Simulation summary

We ran hybrid DFT (HSE06) on Li3Y2InF12 (I41/a) and found that its calculated band gap E_g is 8.16 eV.

As measured, TeO2 (P41212) has an optical gap of 3.75 eV (α). We ran hybrid DFT (HSE06) on α-TeO2 and found that its calculated band gap E_g is 4.18 eV.

We ran r2SCANh on triclinic Mo2Fe4O9 (P-1) and found that its calculated band gap E_g is 0.77 eV.

In experiments on LiBr (NaCl structure, Fm-3m), the band gap is 7.6 eV. When cubic LiBr (F-43m) is calculated with hybrid DFT (HSE06), the calculated band gap E_g is 6.17 eV.